Simulation summary

Calculations on SnSi6C7 (R3m) (+1.5% uniaxial strain along [11-20]) with GFN1-xTB (tight binding) yield a hole mass (harmonic mean over directions) of 1.703 m_e.

Calculations on CoGe4Pt3 (Pm, #6) ((001) in-plane biaxial strain of +2.25%) with DFT (PBE) yield a lattice constant a of 5.736 Å, a lattice constant b of 3.764 Å, a lattice constant c of 6.018 Å, a density of 11.95 g/cm³, a mean distance to the nearest neighbour of 2.465 Å and a shortest distance from Ge to its first shell of neighbours of 2.423 Å.

With PET-OMat-S (machine-learned potential), we obtain for CeY (R-3m, #166) an elastic constant C44 of 20.88 GPa, a Poisson's ratio (Hill average) of 0.222, a longitudinal speed of sound in a polycrystal of 3.196 km/s, a transverse speed of sound in a polycrystal of 1.910 km/s and an elastic Debye temperature of 200.4 K.

With PBE+U, we obtain for BaGd2MnO5 (P4/mbm, #127) a volume of 14.9 Å³/atom.

Calculations on PbPtS4 (P-3m1, #164) with optB88-vdW yield a volume of 21.6 Å³/atom.

Calculations on GeSi2O6 (C222) with PW91 yield a calculated smallest direct gap of 4.753 eV.

Calculations on AlB5P6 (P-62m, #189) with PBE+D3(BJ) yield a volume of 16.3 Å³/atom.

Calculations on copper gallium sulfide (CuGaS2) (R3m, #160) with DFT (LDA) yield an energy of formation of -0.58 eV/atom.

Calculations on tin nitride (Sn3N4) (I-43d, #220) with DFT (PBE) yield a density of 6.392 g/cm³, a mean distance to the nearest neighbour of 2.076 Å, a lattice constant a of 7.538 Å and a shortest distance from Sn to another atom of 2.076 Å. Experiment gives Sn3N4 (γ, spinel, Fd-3m) a density of 7.42 g/cm³.

Calculations on β-quartz silica with revPBE (remark: doubtful: it includes the strain energy of another functional's geometry) yield an energy relative to the P6522 structure of 11.35 meV/atom.

Calculations on MgPbSSe (Pm, #6) (at 4 GPa) with rev-vdW-DF2 (remark: doubtful) yield a mean distance to the nearest neighbour of 2.752 Å and a longest distance from Mg to its first shell of neighbours of 3.038 Å.

With PET-OMAD-S (machine-learned potential), we obtain for Si5Sn3 (Pm, #6) an elastic Debye temperature of 313.4 K.

Calculations on a sheet of ZrSnSe2Te2 (+3% biaxial strain in its plane) with DFT (r2SCAN) yield a density of states within about 0.2 eV of the Fermi level of 0.199 states/eV per atom, an energy relative to the unstrained cell of 13.06 meV/atom and a mean in-plane stress, positive in tension of 1.083 N/m.

Calculations on Co3Fe5NiPt (Amm2, #38) ((001) in-plane biaxial strain of +1%) with DFT (PBE) yield a net moment of 1.89 μB/atom.

With MACE-MPA-0 (machine-learned potential), we obtain for α-hafnium (remark: without LO-TO splitting) a top optical phonon of 69 cm-1.

With TASK, we obtain for 4H-silicon carbide (P63mc, #186) ((0001) in-plane biaxial strain of -3%) a hole mass (harmonic mean over directions) of 0.661 m_e. In experiments on unstrained SiC (4H, P63mc), the hole mass is 1 m_e (density-of-states).

With DFT (PBE), we obtain for CN4TaW4 (P-6m2, #187) ((0001) in-plane biaxial strain of +3%) a volume of 11.0 Å³/atom.

Calculations on CdZnAl4O8 (F-43m) (+4.5% uniaxial strain along [110]) with DFT (PBE) (remark: doubtful) yield a hole mass (harmonic mean over directions) of 0.885 m_e.

With SevenNet-0 (machine-learned potential), we obtain for RhPtAl2 (P4/mmm) (remark: doubtful: it relaxed to a cell whose proportions differ from the given one's by over 8%) a shear modulus (Hill average) of 28.40 GPa, a Young's modulus (Hill average) of 81.46 GPa, an elastic constant C11 of 224.1 GPa, an elastic constant C12 of 198.2 GPa, an elastic constant C13 of 197.3 GPa and an elastic constant C33 of 227.7 GPa.

With DFT (PBE), we obtain for CuSe2Zn (R3m, #160) a density of states within about 0.2 eV of the Fermi level of 0.523 states/eV per atom and a mean Fermi velocity of 4.214 10⁵ m/s.

With GW (G0W0 from PBE), we obtain for AlGaIn4N6 (Cm, #8) a calculated band gap of 1.17 eV.

Calculations on InN3ScY (Imm2, #44) (shear strain of +3.6% between the [001] and [100] directions) with DFT (PBEsol) yield a mean distance to the nearest neighbour of 2.253 Å, a shortest distance from N to its first shell of neighbours of 2.215 Å and a longest distance from N to its first shell of neighbours of 2.540 Å.

With PET-MAD-S 1.6 (machine-learned potential), we obtain for Al2NP (R3m, #160) ((0001) in-plane biaxial strain of +1.5%, no out-of-plane cell relaxation) an energy relative to the unstrained cell of 5.473 meV/atom and a mean in-plane stress, positive in tension of 3.759 GPa.

With DFT (LDA), we obtain for Hf2O6PbSn (P4/mmm, #123) a calculated band gap of 2.01 eV.